First-principles data

r2SCAN predicts that a neutral missing Ga atom (V_Ga) (site 1 of 6) in Ga6PAs4Sb (Cm, No. 8) (calculated in a cell of 36 atoms) has a mean radial shift ⟨Δr⟩ of the defect's first neighbours (negative if inward) of -0.304 Å and a largest atomic shift in the host crystal of 0.701 Å.

rVV10 gives HfNbPtS6 (P3m1, No. 156) an electronic DOS in a window of about ±0.4 eV centered on the Fermi energy of 0.268 states/eV per atom.

HSE06 predicts that the (110) surface plane of LiFeSi2O6 pyroxene (C2/c, No. 15) (film 12.6 angstroms in thickness) (remark: not the ground state) has a mean NN distance of 1.680 Å, a vertical distance between the film's topmost and bottommost nuclei of 12.62 Å and a shortest interatomic contact of 1.608 Å.

HSE06 predicts that the (110) surface plane of Ge2Si3 (C2/c, No. 15) (4.7 Å thick hydrogen-passivated film) has a z_max − z_min of the non-H nuclei in the slab of 4.038 Å and a minimum interatomic distance excluding H atoms of 2.334 Å.

HSE12+SOC predicts that the (0001) surface plane of W3Te4 (R-3, No. 148) (film 7.8 angstroms in thickness) has a calculated direct band gap of 0.352 eV.

r²SCANh predicts that Lu substituting for Pb in alpha-PbO2 (Pbcn) (1 in 16) has a calculated largest eigenvalue gap in the neighborhood of the Fermi level of 0.641 eV, a calculated HOMO-LUMO energy gap ΔEHL of 0.641 eV, a cell spin magnetic moment of 1 Bohr magnetons and a maximum local spin moment of 0.488 Bohr magnetons. In the lab, undoped PbO2 (β, P42/mnm) shows an optical gap of 1.7 eV.

r2SCAN predicts that Ta16Ru2C9 (R3m, No. 160) (distant dopant pair) has a unit-cell edge length a of 9.303 Å, a lattice parameter c of 14.62 Å and a shortest Ru···Ru pair distance d_min of 4.921 Å.

r²SCAN+D3(BJ)-ATM predicts that neutral interstitial Cd (Cd_i) in K2CdSn (Cmcm, No. 63) (pure-element reservoirs, 32-atom supercell) (remark: doubtful: it includes the strain energy of another functional's geometry) has a ΔEf of 1.12 eV.

HSE06 gives the (10-10) surface plane of CaSbF6 (R-3, No. 148) (film 8.7 angstroms in thickness) a calculated band gap of 0.00 eV.

SCAN gives a neutral missing Cd atom (V_Cd) in CsMg3CdAs3 (Pmm2, No. 25) (calculated in a cell of 32 atoms) a calculated largest eigenvalue gap in the neighborhood of the Fermi level of 1.520 eV and a calculated HOMO-LUMO energy gap ΔEHL of 0.000 eV.

PBEsol predicts that PtSbAs (P213) has a lowest zone-center optical phonon frequency (negative if imaginary) of 83.15 1/cm.

LDA predicts that the (001) surface plane of IrPt (I4_1/amd, No. 141) (film 7.8 angstroms in thickness) (remark: doubtful) has an electronic DOS in a window of about ±0.2 eV centered on the Fermi energy of 1.290 states/eV per atom.

PET-OMAD-S (machine-learned potential) gives MgNiO3 (R-3, No. 148) a lowest zone-center optical phonon frequency (negative if imaginary) of 260.3 1/cm.

HSE12 predicts that SbTeBr (P3m1, No. 156) has an electron effective mass of 0.19 m_0.

r2SCAN predicts that ZrNbO4 (I4_1md, No. 109) has a mean atomic volume of 12.4 A^3/atom.

HSE06 predicts that the (100) surface plane of RbBi2Br7 (P-1, No. 2) (film 14.7 angstroms in thickness) has a valence band maximum below the vacuum level of 7.17 eV.

MACE-MPA-0 (machine-learned potential) gives chalcopyrite ZnGeSb2 (I-42d) an arithmetic mean of the Voigt and Reuss shear moduli of 15.43 GPa, an aggregate Young's modulus Y (VRH) of 41.79 GPa, a stiffness matrix element C11 of 57.68 GPa, a stiffness matrix element C12 of 42.27 GPa, a stiffness matrix element C13 of 42.05 GPa and a stiffness matrix element C33 of 62.24 GPa.

r2SCAN gives a neutral vanadium antisite on the Hf site (site 3 of 4) in VHf4TaC6 (P1, No. 1) (pure-element reservoirs, 36-atom supercell) a ΔEf of 1.89 eV.

LDA gives the (010) surface plane of PbSnSSe (Cm, No. 8) (film 12.6 angstroms in thickness) (remark: doubtful: it includes the strain energy of another functional's geometry) a surface energy of 0.36 J/m2.

MACE-MPA-0 (machine-learned potential) gives a neutral missing O atom (V_O) (4-fold site) in Al3PO7 (R3m, No. 160) (pure-element reservoirs, 33-atom supercell) a ΔEf of 5.67 eV.

r2SCAN predicts that an In dopant on a Sn site (In_Sn) in PtNi5Sn2 (I4/mmm, No. 139) (sublattice concentration 1/8) has an electronic DOS in a window of about ±0.4 eV centered on the Fermi energy of 0.766 states/eV per atom.

HSE06 predicts that the (001) surface plane of CaNiSi2 (Cmcm, No. 63) (film 5.8 angstroms in thickness) (remark: doubtful: it includes the strain energy of another functional's geometry) has a surface energy of 1.35 J/m2.

r²SCAN-L gives a Si dopant on an Al site (Si_Al) (next to 2 P and 2 Sb) in Al3P2Sb (I-4m2, No. 119) (sublattice concentration 1/15) (remark: doubtful: it includes the strain energy of another functional's geometry) a ΔE_sub of 1.99 eV.

PBEsol predicts that Ta2WMoC4 (P3m1, No. 156) has a bulk modulus B of 347 GPa.

mBEEF predicts that ZrTiN2 (P-3m1) has an electronic DOS in a window of about ±0.4 eV centered on the Fermi energy of 0.368 states/eV per atom.

HSE06 gives the (11-20) surface plane of Cd5S2Se3 (R3m, No. 160) (film 8.5 angstroms in thickness) an electron affinity of 4.02 eV.

HISS gives a neutral missing Sn atom (V_Sn) in CaCuSn (Pnma, No. 62) (calculated in a cell of 24 atoms) an electronic DOS in a window of about ±0.4 eV centered on the Fermi energy of 0.337 states/eV per atom.

HISS gives a neutral missing Pt atom (V_Pt) (11-fold site) in LaPt6Ga4 (P-6m2, No. 187) (calculated in a cell of 33 atoms) an electronic DOS in a window of about ±0.4 eV centered on the Fermi energy of 0.316 states/eV per atom.

HSE06 gives Pb substituting for Si in Ta2Si (I4/mcm) (1 in 8) a ΔE_sub of 4.72 eV.

HSE06 gives Ga substituting for Sn in Mg3Au4Sn (Im-3m) (1 in 4) a ΔE_sub of -0.49 eV.

r2SCAN predicts that Sc5RhGa4 (P4/mmm, No. 123) has an enthalpy of formation of -0.75 eV atom⁻¹.

PBEsol predicts that a neutral Co-on-Pd antisite in TiCoPdGa (I-4m2) (32-atom cell) (remark: doubtful: the average over energy may be far from the value at the Fermi level itself, and can even change the other way) has an electronic DOS in a window of about ±0.4 eV centered on the Fermi energy of 0.527 states/eV per atom.